* low-density non-crystalline InGaZnO4 (mass density 4.75 g/cm³), 12 O atoms (those within 4 Å of the defect) at an O vacancy holding one H (charge +1; as H on metal; the missing O was bonded to 2 In and 1 Ga; nearest metals Ga at 1.8 Å, In at 2.3 Å, In at 2.7 Å, Zn at 3.2 Å and In at 3.5 Å): r²SCAN (remark: not checked against measurements; a learned potential made the glass; without the cell's charged background, about 0.2 eV higher per unit of positive charge) mean initial-state ΔEB(O 1s) relative to the same atoms with no defect 0.22 eV